Computed values

## TaOsTe4 (Pmn21), r2SCAN structure, axes a < b < c
r²SCAN + Boltzmann transport with a constant relaxation time results
remark: this method missed its lab check on Hall coefficients for a constant mean free path; without dispersion, so weakly bound layers or chains may lie too far apart; so anisotropic that a polycrystal's value can lie far from the mean
ordinary weak-field Hall coefficient at 295 K (negative if electron-like) (field along a): 31.3 ×10⁻¹⁰ m³/C
ordinary weak-field Hall coefficient at 295 K (negative if electron-like) (field along b): 15.2 ×10⁻¹⁰ m³/C
ordinary weak-field Hall coefficient at 295 K (negative if electron-like) (field along c): 10.8 ×10⁻¹⁰ m³/C
ordinary weak-field Hall coefficient at 295 K (negative if electron-like) (averaged over directions): 19.1 ×10⁻¹⁰ m³/C

## free-standing fluorite (Fm-3m) CeO2(110) slab with 8 cation layers, after in-plane lattice relaxation, areas referred to the as-cut slab, bare surfaces
r²SCAN+rVV10 results
remark: not checked against measurements
spacing between cation layers 1 and 2 (counted from the surface, mean of both faces): 1.689 Å
spacing between cation layers 2 and 3 (counted from the surface, mean of both faces): 2.067 Å
spacing between cation layers 3 and 4 (counted from the surface, mean of both faces): 1.885 Å
spacing between cation layers 4 and 5 (counted from the surface, mean of both faces): 1.984 Å